[r2SCAN+D3(BJ)-ATM] La8As3P3N [R-3m], point defect Se_P, site fraction 1/6: electronic DOS in a window of about ±0.4 eV centered on the Fermi energy = 0.563 states/eV per atom
[PBEsol] ordered Sn0.1Ge0.9 [Imm2], point defect V_Ge× (site 5 of 5), 30 atoms/cell (remark: doubtful: it relaxed to a cell whose proportions differ from the given one's by over 8%): electronic DOS in a window of about ±0.4 eV centered on the Fermi energy = 0.257 states/eV per atom
[SCAN+rVV10] Pd6InSb [P4/mmm], point defect V_Pd× (site 2 of 2), 32 atoms/cell: electronic DOS in a window of about ±0.4 eV centered on the Fermi energy = 0.434 states/eV per atom
[TASK] Mg12Sc [I4/mmm], point defect Zn_Mg (10-fold site), doped with 8.33% zinc: electronic DOS in a window of about ±0.4 eV centered on the Fermi energy = 0.360 states/eV per atom
[r2SCAN] dipalladium silicide [P31m], point defect Ge_Pd (4-fold site), site fraction 1/18: electronic DOS in a window of about ±0.4 eV centered on the Fermi energy = 0.228 states/eV per atom
[HSE06] Y8SnSb3Te4 [R-3m], neutral Te-on-Sb antisite, 32-atom cell: electronic DOS in a window of about ±0.4 eV centered on the Fermi energy = 0.332 states/eV per atom
[HSE06] Ba2CuGe3 [Fmmm], point defect V_Ge× (site 2 of 2), 24 atoms/cell: electronic DOS in a window of about ±0.4 eV centered on the Fermi energy = 0.314 states/eV per atom
[MS-B86bl] TiSn2PtS8 [P2/m], point defect H_i×, 24 atoms/cell: electronic DOS in a window of about ±0.4 eV centered on the Fermi energy = 0.130 states/eV per atom